Calculated properties

When Pt2 Se4 Te2 Zr1 [P-3m1] is calculated with r²SCAN+rVV10, the calculated band gap E$_{g}$ is 0.00 eV.